Simulation summary

Compound  Symmetry  Case  Method  Remark  γ_surf [J/m²]
CuK₂Cl₅  I4mm, no. 107  (112)-oriented surface  r2SCAN+rVV10  may be polar  0.24
ordered AgCd₀.₅Zn₀.₅  P4/mmm, no. 123  (001)-oriented surface  r2SCAN  -  1.07
GaCo₃Fe₂  P3̄m1, no. 164  (112̄0)-oriented surface  r2SCAN  -  2.44
TaBa₃NaO₆  R3̄c, no. 167  (011̄2)-oriented surface  r2SCAN  -  0.92